compound & space group & system & method & a-axis lattice constant [Å] & lattice parameter c [Å] & ρ [g cm⁻³] & avg. NN distance r$_{NN}$ [Å] & shortest bond length from Mo to its first coordination sphere [Å] & maximum first-shell Mo–neighbour separation r$_{max}$ [Å] \\
\hline
ZnMoN2 & P63/mmc & +1% biaxial strain in the (0001) plane & r2SCAN & 2.938 & 10.66 & 7.889 & 2.143 & 2.129 & 2.129 \\